Calculated properties

r2SCAN+rVV10+SOC gives NbNi3 (Pmmn) (+0.75% shear strain between [010] and [100]) a density of states within about 0.2 eV of the Fermi energy of 0.621 states/eV per atom.

r2SCAN+rVV10 predicts that MoSn₂Se₃Te₃ (P3m1, #156) has a density of states within about 0.2 eV of the Fermi energy of 0.280 states/eV per atom.

TPSS predicts that CaFeC (P4/nmm, #129) has a density of states within about 0.2 eV of the Fermi energy of 0.587 states/eV per atom.

DFT (PBEsol) gives Mg2Pd6B (Fm-3m) a density of states within about 0.2 eV of the Fermi energy of 0.389 states/eV per atom, a Hill-averaged shear modulus GH of 57.65 GPa, a Young's modulus E in the Hill approximation of 154.4 GPa, an elastic stiffness c11 of 215.7 GPa, an elastic stiffness c12 of 131.9 GPa and an elastic stiffness c44 of 71.39 GPa.

DFT (PBEsol) predicts that HfPd₄Zn (F-43m, #216) has a density of states within about 0.2 eV of the Fermi energy of 0.575 states/eV per atom, a Hill-averaged shear modulus GH of 60.49 GPa, a Young's modulus E in the Hill approximation of 163.0 GPa, an elastic stiffness c11 of 233.9 GPa, an elastic stiffness c12 of 149.7 GPa and an elastic stiffness c44 of 77.15 GPa.

AM05 gives HfV2N (P4/nmm) a density of states within about 0.2 eV of the Fermi energy of 0.798 states/eV per atom.

DFT (PBEsol) gives SrMoPO2 (P4/mmm) (at 8 GPa) a density of states within about 0.2 eV of the Fermi energy of 0.300 states/eV per atom.

DFT (r2SCAN) gives Ti₆IrCu (Pm-3, #200) a density of states within about 0.2 eV of the Fermi energy of 1.299 states/eV per atom.

optPBE-vdW gives CsLiAg4Bi2 (P3m1) a density of states within about 0.2 eV of the Fermi energy of 0.294 states/eV per atom.

DFT-LDA predicts that ZrAu₇ (Fm-3m, #225) has a density of states within about 0.2 eV of the Fermi energy of 0.759 states/eV per atom, a Hill-averaged shear modulus GH of 45.28 GPa, a Young's modulus E in the Hill approximation of 126.3 GPa, an elastic stiffness c11 of 236.0 GPa, an elastic stiffness c12 of 182.4 GPa and an elastic stiffness c44 of 64.31 GPa.

DFT-LDA predicts that PtCo₂ (Fd-3m, #227) (spins parallel) has a density of states within about 0.2 eV of the Fermi energy of 1.431 states/eV per atom, a near-EF spin polarization of -82.51 % and a largest local magnetic moment (spin contribution) of 1.780 Bohr magnetons.

DFT (PBEsol) gives BaRhO3 (P63/mmc) a density of states within about 0.2 eV of the Fermi energy of 0.555 states/eV per atom.

DFT (PBEsol) gives CuGeSe2 (R-3m) a density of states within about 0.2 eV of the Fermi energy of 0.543 states/eV per atom.

r2SCAN+D3(BJ)-ATM+SOC predicts that Pd₂BiTe (P-6m2, #187) has a density of states within about 0.2 eV of the Fermi energy of 0.508 states/eV per atom and a mean Fermi speed of 5.566 10⁵ m/s.

optB88-vdW predicts that Rh₄NiAl₅ (P4/mmm, #123) (on the lattice of Co4NiAl5) has a density of states within about 0.2 eV of the Fermi energy of 0.323 states/eV per atom.

DFT (r2SCAN) gives Y₂Pt₃Pd₃ (Pmmm, #47) (+3% biaxial strain in the (001) plane) a density of states within about 0.2 eV of the Fermi energy of 0.636 states/eV per atom, a strain energy of 15.06 meV atom⁻¹ and a mean in-plane normal stress in the tension-positive convention of 4.432 GPa.

DFT (PBEsol) gives ZrTi₂NiSi₄ (Pm, #6) (-1.2% biaxial strain in the (001) plane) a density of states within about 0.2 eV of the Fermi energy of 0.579 states/eV per atom, a strain energy of 2.628 meV atom⁻¹ and a mean in-plane normal stress in the tension-positive convention of -2.243 GPa.

DFT (PBEsol) predicts that IrGe (Pnma, #62) (+5.4% shear strain between [100] and [001]) has a density of states within about 0.2 eV of the Fermi energy of 0.543 states/eV per atom, a strain energy of 10.56 meV atom⁻¹ and a shear stress τ of 3.988 GPa.

DFT (PBEsol) predicts that Sc4CdCu2Zn (R-3m) has a density of states within about 0.2 eV of the Fermi energy of 0.883 states/eV per atom.

DFT-LDA predicts that Ti₅Mo (P-3m1, #164) (on the lattice of V5Mo) has a density of states within about 0.2 eV of the Fermi energy of 1.438 states/eV per atom.

DFT (r2SCAN) gives PdNi₅ (C2/m, #12) a density of states within about 0.2 eV of the Fermi energy of 1.233 states/eV per atom, a near-EF spin polarization of -77.20 % and a largest local magnetic moment (spin contribution) of 0.781 Bohr magnetons.

hybrid DFT (HSE06) predicts that TiN (P-6m2) (on the lattice of MoN) has a density of states within about 0.2 eV of the Fermi energy of 0.092 states/eV per atom, a near-EF spin polarization of -18.76 % and a largest local magnetic moment (spin contribution) of 0.791 Bohr magnetons.

rSCAN gives a sheet of NbSeTe a density of states within about 0.2 eV of the Fermi energy of 1.012 states/eV per atom.

DFT (PBEsol) gives Ti₄MoSi₃ (Cmmm, #65) (at 4 GPa) a density of states within about 0.2 eV of the Fermi energy of 0.873 states/eV per atom.